First-principles data

4H-silicon carbide, complex of substitutional vanadium on the Si site and H at an interstitial site, 4H polytype, charge -2, spin 1, on the quasi-cubic site of Si, about Cs symmetry, nucleus: V with 1 H at 1.70 Å and 4 C at 2.05 to 2.10 Å, part of the defect and with the most spin by r2SCAN on HSE06 geometries => Voronoi spin population of the atom 1.758 electrons
amorphous SiO2 with 4.1 F per nm², ligand transfer F* + SiCl3(CH3) → Cl* + SiFCl2(CH3), which hands Cl to a top Si atom (originally bonded to 3 O and 1 F), 1.45 nm² cell by transition-state theory on RPBE//r2SCAN+rVV10 (remark: r2SCAN+rVV10 missed its lab check on barriers; one patch of a glass that a learned potential made; the surface is metastable, as it has a lower form) => base-10 logarithm of the forward rate per unoccupied site in s⁻¹, from the gas at 1 Torr, 150 °C -28.4, base-10 logarithm of the forward rate per unoccupied site in s⁻¹, from the gas at 1 Torr, 250 °C -22.9, base-10 logarithm of the forward rate per unoccupied site in s⁻¹, from the gas at 1 Torr, 350 °C -19.1
ferroelectric orthorhombic hafnia, (Zr$_\text{Hf}$ + O$_\text{i}$) complex, charge +1, spin 1/2, about C1 symmetry, nucleus: Hf with 7 O at 2.03 to 2.25 Å, 4.56 Å from the atom with the most spin by PBEsol on HSE06 geometries (remark: this charge is never the stable one; the electron may be partly the host's own; the isotropic part lacks core polarization) => A$_{iso}$(¹⁷⁷Hf) 7.69 MHz, ¹⁷⁷Hf anisotropic hyperfine parameter b (A∥ = a + 2b) 1.34 MHz
amorphous ternary oxide containing indium and gallium in a mole ratio of 1 to 1, O atom (bonded to 3 Ga; 2.78 Å from the defect) at an O vacancy (charge +2; the missing O was bonded to 3 Ga; nearest metals Ga at 2.2 Å, Ga at 2.2 Å, Ga at 2.8 Å, Ga at 2.9 Å and Ga at 3.5 Å) by r²SCAN (remark: such values missed their lab check; a learned potential made the glass) => C_Q (e²qQ/h) of ¹⁷O 5.39 MHz, quadrupole asymmetry parameter η 0.38
(0001)-oriented α-Al$_2$O$_3$ with its surface hydroxylated to 15.3 bridging OH per nm², V atom (in C6H14O3V; bonded to 3 O, and to O of the surface) of the adsorbed product of the step O-H* + VO(OiPr)3 → O-VO(OiPr)2* + iPrOH, surface concentration Γ = 0.73 nm⁻² by PBEsol ΔSCF on r2SCAN+rVV10 geometries (remark: not checked against measurements; the product may have lower forms; less sure, as electrons probably drifted into a level that the hole pulls down; less sure for a transition metal in a compound) => core-level V 2p3/2 binding-energy shift (relative to V bonded to 4 O in gaseous VO(OiPr)3) -1.16 eV
AlN (aluminum nitride), (Be$_\text{Al}$ + H$_\text{i}$) complex, charge 0, atom: Be with 3 N at 1.72 Å and 3 Al at 2.59 Å, part of the defect by HSE06 ΔSCF on r2SCAN geometries (remark: such values missed their lab check, which had only other elements) => Be 1s core-level binding energy shift relative to substitutional Be on the Al site in charge state -1 0.87 eV
Sb at the coincidence interface of Mo(110) with TiN(001), one solute atom per 0.84 nm², matched at 12:10 surface cells, rotated by 26.2°, TiN strained by -1.9% and -4.1% by r²SCAN (remark: not checked against measurements; an idealized interface, with no sites tried inside the TiN) => segregation energy at the most stable site, relative to a substitutional site in bulk Mo (negative = favorable segregation) -0.80 eV
diamond cubic Si (space group Fd-3m), Cd on Si's site, net spin 2 μB at charge 0 and 1 μB at charge -1 by r²SCAN (remark: the spin is unsure; such values missed their lab check) => reorganisation energy λ for q = 0, starting at the q = -1 equilibrium geometry 0.07 eV, Huang-Rhys parameter for charge state 0, from the relaxed geometry of charge state -1 3.9, 1D effective phonon energy ħΩ, charge 0, 0/-1 CCD 17 meV, reorganisation energy λ for q = -1, starting at the q = 0 equilibrium geometry 0.06 eV, Huang-Rhys parameter for charge state -1, from the relaxed geometry of charge state 0 2.7, 1D effective phonon energy ħΩ, charge -1, 0/-1 CCD 21 meV
non-crystalline Al$_2$O$_3$ layer over a non-crystalline InGaZnO$_4$ underlayer, In atom (bonded to 5 O at 2.04 to 2.43 Å; 3.5 Å from the defect's centre; 0.5 Å into the amorphous InGaZnO4 from the interface) at an O vacancy with added S (charge +6; 0.9 Å into the amorphous InGaZnO4 from the interface) in a stack by r2SCAN ΔSCF on HSE06 geometries (remark: atoms' shifts narrowly missed their lab check; one small model of the interface; includes a wider rearrangement of the stack; an unsure alignment; atoms move off their sites) => core-level shift (CLS) of In 3d from its mean binding energy inside the pristine (defect-free) amorphous InGaZnO$_4$ 1.27 eV
YAG (YAG) (space group Ia$\bar{3}$d), point defect Cr$_\text{Y}$ by DD-RSH-CAM (remark: less sure for a partly filled d or f shell; a charge may not be stable; the carriers may be the host's own; the host's gap may be too wide; this method missed its lab check) => (-1/-2) charge transition level above the VBM 7.94 eV, (-1/-2) charge transition level below the CBM 0.14 eV, (-2/-3) charge transition level above the VBM 8.04 eV, (-2/-3) charge transition level below the CBM 0.04 eV
bare (111)-oriented iridium surface, ordered monolayer of C6H6O (R-OH → RO* + ½ H2, R = phenyl), 5.24 molecules/nm², 2 per cell by rev-vdW-DF2 => ⟨N$_{bonds}$⟩ (molecule–surface) 1.5 per molecule, mean d(O_mol–Ir_surf) 2.05 Å, d(C_mol–Ir_surf) 2.23 Å
single Mo atom adsorbed on the Al(111) surface at a biaxial tensile strain of 1.5% by RPBE (remark: not checked against measurements; functionals disagree on its spin) => lowest hopping diffusion barrier 0.429 eV, E$_a$ (exchange mechanism, adatom with surface atom) 0.106 eV
Ge(111) surface with each topmost Ge atom bonded to one H atom, etch step (*Ge)SiBr3 + HF(g) + H2O(g) → *GeH + H2O(g) + SiBr3F(g) (HF breaking the last Si-Ge back bond, with H2O as the proton's relay), simulation box with 1.25 nm² in-plane area by RPBE//r2SCAN+rVV10 (remark: not checked against measurements) => co-adsorption energy of the two reactant molecules (negative if bound) -0.26 eV, overall reaction energy (isolated reactants to isolated products) -1.25 eV, reaction energy from separated reactants to adsorbed products -1.02 eV, total desorption energy of the two gaseous products -0.23 eV
beta-Ga2O3 (space group C2/m), Fe on Ga's site next to Mg on Ga's site, charge 0, spin 2, on the Ga site with 6 O at a mean 2.00 Å and the Ga site with 6 O at a mean 2.00 Å, about C1 symmetry, nucleus: Ga with 4 O at 1.82 to 1.88 Å, 3.33 Å from the atom with the most spin by PBEsol on HSE06 geometries => C$_Q$(⁶⁹Ga) 17.7 MHz, Voronoi spin population of the atom 0.009 electrons
amorphous Si$_2$N$_2$O surface with 1.7 NH$_2$/nm², 3.4 OH/nm² and 3.4 NH/nm², etch step (*NH)2(*O)Si(OH) + HF(g) + NH3(g) → (*NH)2SiF(OH) + *OH + NH3(g) (HF breaking the Si-O back bond, with NH3 as the proton's relay), reacting Si: initial d(Si-O) = 1.62, 1.66 Å, d(Si-N) = 1.70, 1.73 Å, 1.66 Å bond broken, 1.18 nm² supercell by r2SCAN+rVV10 (remark: one patch of a glass that a learned potential made; one site of one small amorphous model; the surface is metastable, as it has a lower form) => highest occupied orbital energy of the initial slab on the absolute vacuum scale -5.58 eV, E$_{LUMO}$ (slab, before reaction, vs. vacuum) -1.15 eV
amorphous In-Zn oxide (In:Zn = 2:1), H atom (of a hydroxyl; nearest O at 0.990 and 1.83 Å; its O has In at 2.16 Å (which has 6 O), In at 2.17 Å (5 O), In at 2.33 Å (5 O)) at interstitial H (charge +1; as a hydroxyl; nearest metals In at 2.6 Å, In at 2.6 Å, In at 2.7 Å, Zn at 2.8 Å and Zn at 2.9 Å) by LAK on r2SCAN geometries (remark: such values missed their lab check, which had only other elements; a learned potential made the glass) => C_Q(²H) 0.221 MHz, quadrupole asymmetry parameter η 0.04
amorphous In-Ga oxide (In:Ga = 3:1), O atom (bonded to 3 In and 1 Ga; 3.72 Å from the defect) at interstitial H (charge -1; as a hydroxyl; nearest metals Ga at 2.3 Å, In at 2.6 Å, In at 2.8 Å, Ga at 3.0 Å and In at 3.3 Å) by HSE06 on r2SCAN geometries (remark: such values missed their lab check; a learned potential made the glass; the structure isn't a minimum in HSE06; it may ionize in a larger cell; metals trap two of the electrons, and in HSE06 such forms are almost never as stable as charge +1; includes a lasting rearrangement of the glass) => C_Q (e²qQ/h) of ¹⁷O -4.38 MHz
monolayer GaS on a polar monolayer of α-In2Se3-type Ga2Te3, 2×2 on √3×√3 cells, rotated by 30°, the polar layer strained to fit, the polar layer's dipole towards GaS, which lies on its fourfold side by rev-vdW-DF2 (remark: not checked against measurements) => energy of the GaS conduction band minimum minus that of the polar layer 0.481 eV, E$_{CB}$ of GaS on the vacuum scale (zero in the vacuum beneath the polar layer) -4.659 eV
third transition state in the aqueous cleavage of the Si-Si bond of SiH(OSiH3)(SiH3)-SiH3 (a cluster model of silicon's native oxide) by water (helped by H3PO4), 3 further explicit waters, etchant at 1 mol/L, associative path; at this point: 2 H transfers by B3LYP-D4/C-PCM => Si–Si(leaving group) distance 4.122 Å, absolute value of the imaginary frequency 723 cm-1
InP (indium phosphide), point defect Ga$_\text{In}$, electrically neutral by HSE06 (partly with r2SCAN force constants) + T-matrix (remark: not checked against measurements) => minimum resonant phonon-scattering frequency, sharp or broad, from the phase shifts δ(ω) 3.0 THz
NH$_2$/NH-terminated β-Si$_3$N$_4$(0001) (6.0 NH$_2$ nm⁻², 6.0 NH nm⁻²), reaction N-H* + VOCl3 → N-VOCl2* + HCl (first ligand exchange), slab model with a 1.50 nm² lateral cell by r2SCAN+rVV10 => product-state bond length of the newly formed V–N bond 1.77 Å
clean GaAs(110) surface, Ga atom (in C4H10Ga; bonded to 2 C, and to 2 As of the surface) of reacted GaEt3 (split into C4H10Ga (on As) and C2H5 (on Ga)), surface concentration Γ = 0.74 nm⁻² by PBEsol ΔSCF on r2SCAN+rVV10 geometries (remark: its lab check passed, but had no case like this; other products may be lower) => Ga 2p3/2 BE shift from the substrate signal -0.03 eV
bulk diffusion of P in Rh by RPBE (remark: the same calculation in r2SCAN missed its lab check) => activation energy for diffusion (including any defect formation energy) 1.89 eV
Sc,P-codoped polar orthorhombic HfO$_2$ (Pca2₁) with 6.25% Sc and 6.25% P on the cation sites, fully relaxed, single Hf$_{28}$Sc$_2$P$_2$O$_{64}$ SQS by HSE (remark: not checked against measurements) => a-axis length 5.299 Å, b-axis lattice constant 5.016 Å, cell length c 5.061 Å
ligand redistribution GeCl$_3$CH$_2$CH$_3$(g) + Zn(C$_2$H$_5$)$_2$(g) → GeCl$_2$(CH$_2$CH$_3$)$_2$(g) + Zn(C$_2$H$_5$)Cl(g) by ωB97X-D3(BJ) => Ge–Cl interatomic distance for the bond that reacts in the first reactant 2.13 Å, Ge-Cl Mayer BO (reacting bond, reactant 1) 1.07, net charge on the Ge atom in reactant 1 by Hirshfeld partitioning 0.42 e, second reactant's reacting Zn–C bond length 1.96 Å, Mayer bond order of the second reactant's reacting zinc–carbon bond 0.97, q$_{Hirshfeld}$(Zn) in reactant 2 0.48 e
hydroxylated wurtzite ZnO(0001), with 5.6 bridging OH per nm², surface Zn atom (bonded to 4 O; 1.3 Å below the adsorbate-free surface's top heavy atom; one of 2 alike) beside intact adsorbed N2H4, coverage 0.92 per nm² by r2SCAN on r2SCAN+rVV10 geometries (remark: the slab has an unscreened polarization field; a bond of the surface opens) => ground-state QTAIM charge of Zn 1.30 e, Bader atomic charge q(Zn) in the core-hole final state, hole charge counted 1.87 e, max–min spread in initial-state Zn 2p3/2 chemical shifts among like atoms 0.06 eV
the reaction Al(CH3O)I* → Al(CH3O)* + I* on Al-terminated D023-ZrAl3(110) by r2SCAN+rVV10//rev-vdW-DF2 (remark: the same calculation in rev-vdW-DF2 missed its lab check) => activation barrier relative to the adsorbed reactant 0.55 eV
amorphous ternary oxide containing gallium and zinc in a mole ratio of 1 to 5, Zn atom (bonded to 4 O; 2.61 Å from the defect) at interstitial H (charge +1; as a hydroxyl; nearest metals Ga at 2.5 Å, Zn at 2.6 Å, Zn at 2.9 Å, Zn at 2.9 Å and Zn at 3.0 Å) by HSE06 on r2SCAN geometries (remark: such values missed their lab check; a learned potential made the glass) => nuclear quadrupole coupling constant C_Q of ⁶⁷Zn 26.5 MHz
free-standing (001) slab of polar orthorhombic (Pca21) ZrO$_2$ with 8 cation layers, [001] polar axis, 1×2 in-plane supercell, 1 extra O²⁻ on the positive surface and 1 missing from the negative surface per 53 Å² by r2SCAN+rVV10 (remark: not checked against measurements) => size of the in-plane polar shift between the cation and anion sublattices in the middle of the film 0.009 Å
Zn$_2$SnO$_4$ (P$_{4122}$) with 3.12% of the Zn atoms replaced by Ti (7.7×10²⁰ cm⁻³), periodically repeated neutral dopants, site with 6 O neighbors, r2SCAN lattice constants of the pristine host, no SOC by LAK on r2SCAN geometries (remark: not checked against measurements; one dopant per cell can't show mixed charge states) => free electrons per dopant 1
In$_2$O$_3$ (cubic, Ia-3) with 6.25% Se occupancy of the In sublattice (1.9×10²¹ cm⁻³), neutral dopants periodically arranged on sites of symmetry 1 with 6-fold oxygen coordination, undoped lattice constants from r2SCAN, SOC omitted by r²SCAN (remark: not checked against measurements; another form is close in energy, and other methods may prefer it) => doping-induced valence band edge shift (aligned at the host cores) -0.056 eV, unfolded spectral weight of the valence band maximum 73 %, percentage contribution of selenium to the valence band maximum (VBM) 0.4 %, CBM shift upon doping, with host-core alignment 0.356 eV, spectral weight retained by the conduction band edge 66 %, projection of the CBM state onto Se 6.2 %
a-In–Ga–Zn–O with cation ratio In:Ga:Zn = 1:4:1, O atom (bonded to 2 In, 1 Ga and 1 Zn; 3.59 Å from the defect) at interstitial H (charge -1; as a hydroxyl; nearest metals Zn at 2.4 Å, Ga at 2.5 Å, In at 2.6 Å, Zn at 2.7 Å and Zn at 2.7 Å) by r²SCAN (remark: not checked against measurements; a learned potential made the glass; it may ionize in a larger cell; metals trap two of the electrons, and in HSE06 such forms are almost never as stable as charge +1; without the cell's charged background, about 0.2 eV higher per unit of positive charge; with the core hole its sign may differ) => initial-state O 1s core-level binding energy shift relative to the O average in the defect-free film -0.30 eV, initial-state O 1s core-level binding energy shift relative to the same atom in the defect-free structure -0.33 eV